Calculated properties

| Formula | Symmetry | Case | Functional | Remark | Result | expt. |
|---|---|---|---|---|---|---|
| V₂Pt₂Se₅Te₃ | No. 156 | ferromagnetically ordered | HSE12s | - | net moment 0.29 μB per atom | - |
| MgCoGe | No. 129 | - | vdW-DF2 | - | density of states within about 0.2 eV of the Fermi level 0.775 states/eV per atom; shear modulus (Hill average) 37.13 GPa; Young's modulus (Hill average) 96.42 GPa; elastic constant C11 132.7 GPa; elastic constant C12 36.53 GPa; elastic constant C13 59.74 GPa | - |
| SrPbGe₂O₆ | No. 225 | -1.5% axial strain in the [111] direction | rVV10 | - | theoretical band gap 0.00 eV | - |
| TaWSSe₃ | No. 164 | at 6 gigapascals | SCAN+rVV10 | - | density of states within about 0.4 eV of the Fermi level 0.325 states/eV per atom | - |
| KMgBiCl₆ | No. 149 | at 3 gigapascals | DFT-HSE06 | - | volume 26.8 Å³ per atom | - |
| Mo₄Ge₃Sn | No. 38 | at 1 gigapascals | OFR2 | - | density of states within about 0.2 eV of the Fermi level 0.776 states/eV per atom | - |
| Co₃Cu | No. 187 | - | PET-OMat-S (machine-learned potential) | - | lowest optical phonon at the zone centre (negative if imaginary) 87.92 cm⁻¹ | - |
| Cu₂CdGeSe₂Te₂ | No. 5 | (010) biaxial strain, ε = -0.8% | DFT-r2SCAN | - | volume 25.6 Å³ per atom | - |
| γ-TiAl | - | [110], [001] shear strain component = +4.5% | BLYP | - | density of states within about 0.2 eV of the Fermi level 0.930 states/eV per atom; mean Fermi velocity 3.575 10⁵ m/s; energy relative to the unstrained cell 10.19 meV/atom; shear stress 4.280 GPa | - |
| Ge₂₀H₄₆N₂O₂Zn₂ | No. 2 | - | rVV10 | without LO-TO splitting | top optical phonon 2125 cm⁻¹ | - |
| RbNaCu₄Cl₄I₂ | No. 6 | - | DFT-HSE06 | - | energy of formation -1.00 eV per atom | - |
| LiRuS₃ | No. 148 | - | SevenNet-l3i5 (machine-learned potential) | - | lowest optical phonon at the zone centre (negative if imaginary) 85.28 cm⁻¹ | - |
| Cu₂Ga₂SSe₃ | No. 1 | - | DFT-HSE06 | - | theoretical smallest direct gap 1.534 eV | CuGaS0.5Se1.5 (alloy, I-42d): optical gap 1.67 eV (absorption) |
| Pt₃Ni | No. 123 | +0.8% axial strain in the [001] direction | DFT-PBEsol | - | mean transverse strain -0.283 % | - |
| MnCo₄Ni₄ | No. 139 | - | DFT-HSE06 | doubtful | volume 12.2 Å³ per atom | - |
| Y2MnNi4Sb3 | P-4m2 | - | MS1 | doubtful: it includes the strain energy of another functional's geometry | energy of formation -0.64 eV per atom | - |